First-principles data

1. zincblende AlN, ε_[110] = -1%, uniaxial: optB88-vdW calculated E_g 3.48 eV [lab value: unstrained AlN (zincblende, F-43m): band gap 5.34 eV]
2. Sc2N (P-3m1), on the lattice of Sc2O: rMS-RPBEl calculated E_g 0.00 eV
3. rhombohedral Ni₃C, biaxially strained by +1% in the (101̄0) plane: SG4 calculated E_g 0.00 eV
4. TiRuPtAl (P4mm, no. 99): HSE06 calculated E_g 0.00 eV
5. Na2CuAsS4 (I-42m): PBEsol calculated E_g 0.67 eV
6. β-Bi₂Ti₄O₁₁, biaxially strained by -2% in the (001) plane: PBEsol calculated E_g 2.15 eV [lab value: unstrained Bi2Ti4O11 (monoclinic, C2/c): optical gap 3.24 eV (powder, UV-Vis diffuse reflectance)]
7. Mg₆SSe₂Te₃ (Pm, no. 6), biaxially strained by -1.2% in the (100) plane: PBE0 calculated E_g 3.41 eV
8. CaAlGa₃O₇ (P1, no. 1), +2% axial strain along [010] at fixed cross-section: HSE06 calculated E_g 4.63 eV
9. RbLaPbF₆ (P3, no. 143), with the lattice vectors of CsLaPbF₆: r²SCANh calculated E_g 6.42 eV
10. AgBGeO₄ (I4̄, no. 82): r²SCAN calculated E_g 2.17 eV
11. RuPtO₄ (Cmmm, no. 65), under an applied pressure of 2 GPa: PBEsol+DMFT calculated E_g 0.00 eV
12. LuScIn₂ (P4/mmm, no. 123): WC calculated E_g 0.00 eV
13. BaSr₂CaO₄ (Cmmm, no. 65): HSE06 calculated E_g 4.21 eV
14. CdGa2Se3Te (P1): HSE06 calculated E_g 2.13 eV
15. Pt5InAl4 (P4/mmm): LDA calculated E_g 0.00 eV
16. Zn2Hg2Se2STe (Pm): r²SCAN calculated E_g 0.21 eV
17. Mg3N2 (P63/mmc), +3% biaxial strain in the (0001) plane: HSE06 calculated E_g 2.37 eV [lab value: unstrained Mg3N2 (anti-bixbyite, Ia-3): band gap 2.8 eV]
18. Ta2C (P-31m): r²SCAN+SOC calculated E_g 0.00 eV [lab value: Ta2C (hexagonal): band gap 0 eV (metallic, no gap)]
19. calcite CaCO₃ (R3̄c, no. 167): HSE06 calculated E_g 7.10 eV
20. Au₃Si (Cmmm, no. 65): LDA calculated E_g 0.00 eV
21. Sn₂O₃ (C2/m, no. 12), biaxially strained by +1% in the (001) plane: evGW0@r²SCAN calculated E_g 2.66 eV
22. HfTi₂SSe₅ (P3m1, no. 156): rVV10 calculated E_g 0.00 eV
23. ZrGaAl₂ (Fmmm, no. 69): HISS calculated E_g 0.00 eV
24. VAu (P4/nmm, no. 129), under an applied pressure of 16 GPa: HSE06 calculated E_g 0.00 eV
25. AlPS₃Se (P1, no. 1), biaxially strained by -0.8% in the (001) plane: PBEsol0 calculated E_g 3.70 eV
26. ZnBiI (Cmcm, no. 63): MN15 calculated E_g 1.37 eV
27. Mg₂CdZn₂Se₅ (R3m, no. 160), biaxially strained by +1.5% in the (0001) plane: r²SCAN calculated E_g 1.71 eV
28. HfTi₃C₂ (Pm, no. 6): HSEsol calculated E_g 0.00 eV
29. BaMgOPo (P6₃mc, no. 186), biaxially strained by +2% in the (0001) plane: LDA calculated E_g 1.91 eV
30. SrCu4Ag (R3m): PBEsol calculated E_g 0.00 eV
31. tetragonal KN₃ (I4/mcm, no. 140), ε_[100] = -1%, uniaxial: PBEsol calculated E_g 4.17 eV
32. BeHg₃TeS₃ (R3m, no. 160), ε_[11̄00] = -1.6%, uniaxial: HSE06 calculated E_g 1.19 eV